First-principles data

Compound, System, Functional, Remark, Isotropic part of the ²⁹Si hyperfine tensor [MHz], ²⁹Si anisotropic HFCC A_aniso (A∥ = A_iso + 2A_aniso) [MHz]
Si-I, "complex of a tellurium substitutional and an oxygen interstitial defect (Te_Si–O_i), charge +1, spin 1/2, about Cs symmetry, nucleus: Si with 4 Si at 2.35 to 2.36 Å, 5.78 Å from the atom with the most spin, mean of 2 alike", r2SCAN on HSE06 geometries, probably depends on the cell's size; the isotropic part lacks core polarization, -22.2, -0.37
4H-SiC, "complex of magnesium substituting for silicon and a silicon-on-carbon antisite defect (Mg_Si–Si_C), 4H polytype, charge +3, spin 1/2, on the quasi-cubic site of C and the quasi-cubic site of Si, about Cs symmetry, nucleus: Si with 4 C at 1.86 to 1.89 Å, 2.86 Å from the atom with the most spin, mean of 3 alike", r2SCAN on HSE06 geometries, the isotropic part lacks core polarization, -22.4, -2.09